DFT results

Crystal & Symmetry & Case & Theory & Calculated E$_g$ (direct) [eV] \\
\hline
trigonal ordered Ge$_{0.125}$Si$_{0.875}$ & P3m1 & -1.5% biaxial strain in the (10-10) plane & r²SCANh & 1.486 \\